Simulation summary

vdW-DF2 predicts that HfBr4/Co(0001), clean surface (adsorbed without dissociation, 1.19/nm²) has a shortest bond from adsorbate Hf to surface Co of 2.40 Å.